First-principles data

Calculations on a (101)-oriented surface of LaCu3S3 (space group Pnma, no. 62) with r2SCAN+rVV10 yield a surface energy σ of 0.8 J m⁻².

With r²SCAN, we obtain for YCu3S3 (space group R-3) a volume of 17 A^3/atom.